Simulation summary

crystal, system, method, remark, initial-state indium 1s core-electron binding energy minus its mean value in the film without defects [eV], initial-state In 1s core-level binding energy shift relative to the same atom in the defect-free structure [eV]
InGaZnO4 quenched into the amorphous state at 3 K ps⁻¹, "In atom (bonded to 6 O; to 5 O without the defect; 2.70 Å from the defect) at interstitial H (charge +1; as a hydroxyl; nearest metals Zn at 2.4 Å, In at 2.6 Å, In at 2.7 Å, Zn at 2.9 Å and Zn at 3.0 Å)", r2SCAN, "not checked against measurements; a learned potential made the glass; without the cell's charged background, about 0.2 eV higher per unit of positive charge; with the core hole its sign may differ", 0.07, 0.03